Computed values

transition-state theory on rev-vdW-DF2//r2SCAN+rVV10 predicts that the etch step (*CH2)2(*O)SiF + H(g) → (*CH2)(*O)SiHF + *CH2• (H• breaking the Si-C back bond, from the Si side; CH2 in place of two of the site's O neighbours) on α-cristobalite SiO2(101) with 4.9 single silanols per nm² (1.63 nm² cell) (remark: r2SCAN+rVV10 missed its lab check on barriers; semilocal DFT tends to lower or remove radicals' barriers) has a log10 of the rate of crossing the barrier in s⁻¹ (from the gas at 1 Torr, per free site, 25 °C) of -4.9, a log10 of the rate of crossing the barrier in s⁻¹ (from the gas at 1 Torr, per free site, 250 °C) of -0.8 and a log10 of the rate of crossing the barrier in s⁻¹ (from the gas at 1 Torr, per free site, 600 °C) of 1.3.
transition-state theory on RPBE//r2SCAN+rVV10 predicts that the etch step (*Si)(*SiH)2SiCl + HCl(g) → (*SiH)2SiCl2 + *SiH (HCl breaking the Si-Si back bond) on Si(110):H (1 H per top Si) (simulation cell of 1.25 nm²) (remark: r2SCAN+rVV10 missed its lab check on barriers) has a log10 of the rate of crossing the barrier in s⁻¹ (from the gas at 1 Torr, per free site, 25 °C) of -37.7, a log10 of the rate of crossing the barrier in s⁻¹ (from the gas at 1 Torr, per free site, 250 °C) of -19.9 and a log10 of the rate of crossing the barrier in s⁻¹ (from the gas at 1 Torr, per free site, 600 °C) of -10.4.